Calculated properties

With TASK, we obtain for a Si dangling bond (backed by three Si, a model of the Pb1 centre) near the interface of SiO2 on Si(001) (model 2) (1.1 Å into the Si from interface 2) (remark: one site in one model; shallow levels aren't counted) an equilibrium charge state at E<sub>F</sub> = E<sub>VBM</sub> of Si of 0.00 e and a most stable charge state for a Fermi level at the Si conduction-band edge of -1 e.
Calculations on Si dangling bond with two Si and one O back bonds near the Si(001)/HfSiO<sub>4</sub> interface (0.6 Å into the Si from interface 2, the lower (001) face of Si against HfSiO4) with HSE06 (remark: one site in one model; shallow levels aren't counted) yield an equilibrium charge state at E<sub>F</sub> = E<sub>VBM</sub> of Si of 1 e and a most stable charge state for a Fermi level at the Si conduction-band edge of 0.00 e.
With TASK, we obtain for H_i in the interfacial region of Si<sub>4</sub>O<sub>5</sub>N<sub>2</sub> on Si(001) (0.1 Å into the Si from interface 1, bonded to 1 N at charge +1, bonded to 1 Si at charge -1) (remark: one site in one model; shallow levels aren't counted) an equilibrium charge state at E<sub>F</sub> = E<sub>VBM</sub> of Si of 1 e and a most stable charge state for a Fermi level at the Si conduction-band edge of -1 e.
Calculations on V_N defect in the interface region of Si<sub>3</sub>N<sub>4</sub> on Si(111) (4.2 Å into the amorphous Si3N4 from interface 2, at a site bonded to 3 Si) with r2SCAN (remark: one site in one model; shallow levels aren't counted; includes a wider rearrangement of the stack) yield an equilibrium charge state at E<sub>F</sub> = E<sub>VBM</sub> of Si of 1 e and a most stable charge state for a Fermi level at the Si conduction-band edge of 0.00 e.